First-principles data

* Cu1 Ni1 O4, two-dimensional (2D) nanosheet: PBEsol electron work function 7.56 eV
* Re1 S4 W1, two-dimensional (2D) nanosheet: rSCAN electron work function 4.28 eV
* Hf1 Mo1 S4, two-dimensional (2D) nanosheet, both in-plane lattice constants changed by +0.75%: PBEsol electron work function 6.21 eV
* Re1 S4 Sn1, two-dimensional (2D) nanosheet: r2SCAN electron work function 5.73 eV
* HfSnTe4, sheet: HSEsol (remark: doubtful: this k-mesh is coarse for a metal) electron work function 5.72 eV
* Se1 Te1 W1, two-dimensional (2D) nanosheet, in the ZrSeTe lattice: r2SCAN (remark: doubtful) electron work function 5.22 eV
* NbW3Se8, sheet, on the lattice of NbW3S8: PBEsol electron work function 5.29 eV
* Re1 S4 Ti1, two-dimensional (2D) nanosheet, both in-plane lattice constants changed by -0.75%: PBEsol+SOC electron work function 5.79 eV
* GeInSbTe4, sheet, on the lattice of GeBiSbTe4: HSE06 (remark: doubtful: the step to a band edge, which was taken from another method's bands, may not hold here) electron work function 4.38 eV
* Se2 Ta1, two-dimensional (2D) nanosheet: r2SCAN electron work function 4.78 eV
* Cu1 O1, two-dimensional (2D) nanosheet: LDA electron work function 5.51 eV
* S5 Se1 Sn4 Te2, two-dimensional (2D) nanosheet: r2SCAN (remark: doubtful) electron work function 5.28 eV
* F2 Na1, two-dimensional (2D) nanosheet: PBEsol (remark: doubtful) electron work function 6.38 eV
* ZrTiTe4, sheet: LDA electron work function 5.11 eV
* S8 Sn3 V1, two-dimensional (2D) nanosheet: rSCAN (remark: doubtful: a missing or small moment may come from starting with too little spin, or none) electron work function 6.24 eV
* Pt1 S3 Se1 Ta1, two-dimensional (2D) nanosheet, both in-plane lattice constants changed by -1%: PBE (remark: doubtful) electron work function 4.89 eV
* Hf1 Se4 Ti1, two-dimensional (2D) nanosheet: PBEsol (remark: doubtful) electron work function 5.28 eV
* La1 Nd1 Se6, two-dimensional (2D) nanosheet: LDA (remark: doubtful) electron work function 5.86 eV
* CuAlAsI, sheet, +1.2% biaxial strain in its plane: PBE (remark: doubtful) electron work function 4.23 eV
* Ni1 P1 S3, two-dimensional (2D) nanosheet, both in-plane lattice constants changed by +4.5%: optB88-vdW (remark: doubtful) electron work function 5.36 eV
* Ge1 S1 Se7 Zr3, two-dimensional (2D) nanosheet: PBE (remark: doubtful) electron work function 5.68 eV
* As1 Fe2 I1, two-dimensional (2D) nanosheet, uniaxial strain of +1% in the sheet plane, transverse to the shortest primitive vector, no Poisson relaxation: rVV10 (remark: doubtful) electron work function 5.26 eV
* Nb2Se3S, sheet: PBEsol electron work function 5.69 eV
* Mo1 Re1 S4, two-dimensional (2D) nanosheet, both in-plane lattice constants changed by +0.75%: LDA electron work function 4.61 eV